Computed values

Compound, Symmetry, System, Functional, Remark, Result
rhombohedral Sc₂Os₃Co, "R3̄m, rhombohedral", -, r²SCAN, -, density ρ 12.58 g/cm^3; ⟨d_NN⟩ 2.696 angstrom; lattice parameter a 5.148 angstrom; c 12.42 angstrom; avg. distance from Os to its 6 NNs 2.565 angstrom
CoSn2, I4/mcm, -, GGA-PBEsol, -, electronic density of states near the Fermi level (within about 0.4 eV) 0.561 states/eV per atom
tetragonal BaLa₂O₂, "I4/mmm, tetragonal", -, SCAN, doubtful: it includes the strain energy of another functional's geometry, enthalpy of formation -2.5 eV per atom
rhombohedral Sc₄CuAuZnAl, "R3m, rhombohedral", (1+1) SL, DFT-LDA, doubtful: it includes the strain energy of another functional's geometry, enthalpy of formation -0.5 eV per atom
monoclinic Ag₂InGaO₄, "P2/c, monoclinic", (2+2) SL, SevenNet-l3i5 (machine-learned potential), -, K_0 118 GPa
orthorhombic YSi₃, "Cmcm, orthorhombic", -, HSE, -, calculated band gap E_g 0.0 eV
tetragonal VCoSi₂, "P4/nmm, tetragonal", -, HSE, -, enthalpy of formation -0.3 eV per atom
cubic NbRuCoAl, "F4̄3m, cubic", -, GGA-PBEsol, -, electronic density of states near the Fermi level (within about 0.4 eV) 0.638 states/eV per atom; spin polarisation of the electronic states near the Fermi level 43.81 %; maximum atom-resolved spin moment 0.817 μ_B
KBaSb, P63/mmc, -, GGA-PBEsol, doubtful: the gap is so narrow that the bands may be inverted, electron effective mass 0.27 m0
tetragonal La₂FeIrPd₂Sb₄, "P4mm, tetragonal", (1+1) SL, LDA (VWN), -, electronic density of states near the Fermi level (within about 0.4 eV) 0.654 states/eV per atom
tetragonal LaRh₂Si₂N, "I4/mmm, tetragonal", -, TM, doubtful: it includes the strain energy of another functional's geometry, enthalpy of formation -1.2 eV per atom
monoclinic Ca₂LaScCu₂Se₆, "Pm, monoclinic", (1+1) SL, SG4, doubtful, electron effective mass 0.57 m0
NbCo4Cu, F-43m, -, OFR2, -, total magnetic moment per atom 0.6 μB/atom
trigonal InCu₅, "P3̄m1, trigonal", -, GGA-PBEsol, -, enthalpy of formation 0.2 eV per atom
ZrTiMn4, F-43m, -, GGA-PBEsol, -, lattice parameter a 6.793 angstrom; density ρ 7.603 g/cm^3; ⟨d_NN⟩ 2.534 angstrom; avg. distance from Mn to its 6 NNs 2.402 angstrom
tetragonal HfTiW₄N₂, "P4mm, tetragonal", (1+1) SL, MACE-MPA-0 (machine-learned potential), -, K_0 287 GPa